Crystal	Space group	Functional	Result
tetragonal Ag₄MnSe₄	I4̄2m	r2SCAN	partial DOS of Ag 4d states at EF per eV and Ag atom 0.076; partial DOS of Mn 3d states at EF per eV and Mn atom 0.22; partial DOS of Se 4p states at EF per eV and Se atom 0.31
orthorhombic Nb₂PdIn	Pmma	r2SCAN	partial DOS of Nb 4d states at EF per eV and Nb atom 0.63; partial DOS of Pd 4d states at EF per eV and Pd atom 0.24; partial DOS of In 5s states at EF per eV and In atom 0.058; partial DOS of In 5p states at EF per eV and In atom 0.30
NaSn5	P-421m	r2SCAN	partial DOS of Sn 5s states at EF per eV and Sn atom 0.035; partial DOS of Sn 5p states at EF per eV and Sn atom 0.15
monoclinic Na₂InPaTe₄	P2/m	r2SCAN+rVV10	partial DOS of In 5s states at EF per eV and In atom 0.73; partial DOS of In 5p states at EF per eV and In atom 0.021; partial DOS of Pa 6d states at EF per eV and Pa atom 0.49; partial DOS of Pa 5f states at EF per eV and Pa atom 0.86; partial DOS of Te 5s states at EF per eV and Te atom 0.009; partial DOS of Te 5p states at EF per eV and Te atom 0.16
monoclinic Sr₃Cu₄Zn₇	C2/m	r2SCAN	partial DOS of Sr 4d states at EF per eV and Sr atom 0.82; partial DOS of Cu 3d states at EF per eV and Cu atom 0.095; partial DOS of Zn 3d states at EF per eV and Zn atom 0.008
orthorhombic ErNiB₄	Pbam	r2SCAN	partial DOS of Er 5d states at EF per eV and Er atom 0.31; partial DOS of Ni 3d states at EF per eV and Ni atom 0.68; partial DOS of B 2p states at EF per eV and B atom 0.16
orthorhombic ScMgPd	Cmcm	r2SCAN	partial DOS of Sc 3d states at EF per eV and Sc atom 1.14; partial DOS of Pd 4d states at EF per eV and Pd atom 0.11
Ca2MgZn9	R-3m	r2SCAN	partial DOS of Ca 3d states at EF per eV and Ca atom 0.57; partial DOS of Zn 3d states at EF per eV and Zn atom 0.008
hexagonal Sc₃Ni₂RhSn₃	P6̄2m	r2SCAN	partial DOS of Sc 3d states at EF per eV and Sc atom 0.48; partial DOS of Ni 3d states at EF per eV and Ni atom 0.27; partial DOS of Rh 4d states at EF per eV and Rh atom 0.19; partial DOS of Sn 5s states at EF per eV and Sn atom 0.008; partial DOS of Sn 5p states at EF per eV and Sn atom 0.18
monoclinic NaTlN	C2/m	r2SCAN	partial DOS of Tl 6s states at EF per eV and Tl atom 0.10; partial DOS of Tl 6p states at EF per eV and Tl atom 0.39; partial DOS of N 2p states at EF per eV and N atom 0.39
orthorhombic MnIr₂	Pnma	r2SCAN	partial DOS of Mn 3d states at EF per eV and Mn atom 0.41; partial DOS of Ir 5d states at EF per eV and Ir atom 0.78
orthorhombic ZrTaNb₁₄	Cmmm	r2SCAN	partial DOS of Zr 4d states at EF per eV and Zr atom 1.30; partial DOS of Ta 5d states at EF per eV and Ta atom 1.14; partial DOS of Nb 4d states at EF per eV and Nb atom 1.21
monoclinic Ba₂Sr₃Au₄	P2₁/c	r2SCAN	partial DOS of Ba 5d states at EF per eV and Ba atom 0.80; partial DOS of Sr 4d states at EF per eV and Sr atom 0.53; partial DOS of Au 5d states at EF per eV and Au atom 0.033
VWIr6	P4/mmm	r2SCAN	partial DOS of V 3d states at EF per eV and V atom 1.24; partial DOS of W 5d states at EF per eV and W atom 0.55; partial DOS of Ir 5d states at EF per eV and Ir atom 0.33
cubic TiW₃	Fm3̄m	r2SCAN	partial DOS of Ti 3d states at EF per eV and Ti atom 0.94; partial DOS of W 5d states at EF per eV and W atom 0.56
tetragonal SrNiRhAs₂	I4̄m2	r2SCAN	partial DOS of Sr 4d states at EF per eV and Sr atom 0.44; partial DOS of Ni 3d states at EF per eV and Ni atom 1.04; partial DOS of Rh 4d states at EF per eV and Rh atom 1.00; partial DOS of As 4s states at EF per eV and As atom 0.031; partial DOS of As 4p states at EF per eV and As atom 0.49
Sc2ZnS	Cmcm	r2SCAN	partial DOS of Sc 3d states at EF per eV and Sc atom 0.92; partial DOS of Zn 3d states at EF per eV and Zn atom 0.023; partial DOS of S 3p states at EF per eV and S atom 0.041
VRh4Ge2	R-3m	r2SCAN	partial DOS of V 3d states at EF per eV and V atom 0.49; partial DOS of Rh 4d states at EF per eV and Rh atom 0.27; partial DOS of Ge 4s states at EF per eV and Ge atom 0.006; partial DOS of Ge 4p states at EF per eV and Ge atom 0.077
monoclinic Pd₈Cu₂Bi	C2/m	r2SCAN	partial DOS of Pd 4d states at EF per eV and Pd atom 0.57; partial DOS of Cu 3d states at EF per eV and Cu atom 0.18; partial DOS of Bi 6s states at EF per eV and Bi atom 0.088; partial DOS of Bi 6p states at EF per eV and Bi atom 0.39
DyCr6Ge6	Amm2	r2SCAN	partial DOS of Dy 5d states at EF per eV and Dy atom 0.39; partial DOS of Cr 3d states at EF per eV and Cr atom 0.45; partial DOS of Ge 4s states at EF per eV and Ge atom 0.024; partial DOS of Ge 4p states at EF per eV and Ge atom 0.12
V2MoMn3B4	Amm2	r2SCAN	partial DOS of V 3d states at EF per eV and V atom 0.67; partial DOS of Mo 4d states at EF per eV and Mo atom 0.43; partial DOS of Mn 3d states at EF per eV and Mn atom 0.54; partial DOS of B 2p states at EF per eV and B atom 0.085
orthorhombic Ti₅MoMn₆	Immm	r2SCAN	partial DOS of Ti 3d states at EF per eV and Ti atom 0.47; partial DOS of Mo 4d states at EF per eV and Mo atom 0.22; partial DOS of Mn 3d states at EF per eV and Mn atom 0.83
monoclinic Ba₅Nb₅O₁₄	P2/m	r2SCAN	partial DOS of Ba 5d states at EF per eV and Ba atom 0.059; partial DOS of Nb 4d states at EF per eV and Nb atom 1.00; partial DOS of O 2p states at EF per eV and O atom 0.057
tetragonal Zn₁₂Bi	I4/mmm	r2SCAN	partial DOS of Zn 3d states at EF per eV and Zn atom 0.008; partial DOS of Bi 6s states at EF per eV and Bi atom 0.002; partial DOS of Bi 6p states at EF per eV and Bi atom 0.43